Calculated properties

Formula; System; Functional; Remark; 0 K emission peak width (FWHM) for capture of a VBM hole by the +4 charge state [eV]
baddeleyite-type HfO2; interstitial Ta atom (Ta(i)), spin magnetic moments of 0 and 1 μB in charge states +5 and +4, respectively; r2SCAN; "the same atoms are lower as another defect; an unsure charge correction; the host also self-traps holes; such values missed their lab check"; 0.49